PBEsol predicts that Sn2CaSrTe3S (space group Pm) has a highest zone-center phonon frequency of the computed cell of 202.4 1/cm, a mixing energy relative to SrCaSn2Te4 and SrCaSn2S4 in the P2/m structure of 32.28 meV per atom and a hole conductivity effective mass (directional harmonic mean) of 0.320 m_0.